First-principles data

compound	symmetry	case	functional	Em(V_Li) along the lowest-barrier path (MLIP) [eV]
Li2ZrF6	P-31m	ion: Li, by: vacancy, directions: 1	a learned potential (on structures that it relaxed and DFT didn't)	0.45
wurtz-kesterite ZnLi2GeSe4	-	ion: Li, by: vacancy, directions: 1	a learned potential (on structures that it relaxed and DFT didn't)	0.47
monoclinic Li3Mn2P3O12	P2_1/c, #14	ion: Li, by: vacancy, directions: 1	a learned potential (on structures that it relaxed and DFT didn't)	0.26